crystal, space group, theory, E_form [eV/atom]
BaPbO3, Imma, AM05, -1.69